Task: estimate the PBEsol on HSE06 geometries result for Zn_Al–V_Al in wurtzite AlN (charge 0, spin 1, about Cs symmetry, nucleus: N with 3 Al at 1.89 Å, with the most spin) (remark: the ground state is unsure; may be spin-contaminated).
Answer: a_iso(¹⁴N) 10.1 MHz, ¹⁴N dipolar HFCC A_dip (A∥ = A_iso + 2A_dip) 16.4 MHz, quadrupolar coupling constant C_Q for nitrogen-14 4.89 MHz and N↑ − N↓ in the atom's Voronoi cell 0.745 electrons

Task: estimate the DD-PBE0 on HSE06 geometries result for Mg_Ga–Zn_Ga in wurtzite GaN (charge 0, spin 1, about Cs symmetry, nucleus: N with 3 Ga at 1.92 to 1.94 Å and 1 Zn at 2.01 Å, 3.22 Å from the atom with the most spin, mean of 2 alike) (remark: probably depends on the cell's size).
Answer: a_iso(¹⁴N) 3.02 MHz, ¹⁴N dipolar HFCC A_dip (A∥ = A_iso + 2A_dip) 3.12 MHz and N↑ − N↓ in the atom's Voronoi cell 0.145 electrons